First-principles data

When Cs4Li3AgTi2Te8 (C2) is calculated with HSE06, the computed band gap is 2.08 eV.

When C$_8$H$_7$BrO$_2$Ru (P-1, triclinic) (at 2 GPa) is calculated with r²SCAN+D3(BJ), the lowest q = 0 optical phonon frequency ν$_{opt}$ (minus sign if imaginary) is 50.44 cm⁻¹.